gaseous Au(PF3), name: (trifluorophosphine)gold by ωB97X-D3(BJ) => Au–P distance 2.290 angstrom